formula; case; theory; quadrupolar coupling constant C_Q for nitrogen-14 [MHz]; atomic spin population (Voronoi partitioning) [electrons]
aluminum nitride (AlN); B(Al)-Y(Al) pair, charge +1, spin 1/2, about Cs symmetry, nucleus: N with 1 B at 1.46 Å, 2 Al at 1.91 to 1.92 Å and 1 Y at 2.22 Å, 3.31 Å from the atom with the most spin; r2SCAN on HSE06 geometries; 1.10; 0.022